Simulation summary

free-standing HfO₂ slab (parent phase: polar orthorhombic Pca21, orientation: (001), cation layers: 6), polar axis along c, 1×2 supercell (52 Å²) with 2 OH⁻ adsorbed on the positive surface and 2 H⁺ on the negative surface, 1 Mg substituting for Hf and 1 oxygen vacancy, dopants in the outermost cation layer of the negative polar surface / r2SCAN+rVV10 (remark: not checked against measurements) / solution energy (taking up rock-salt MgO and giving off monoclinic HfO2) -0.194 eV per Mg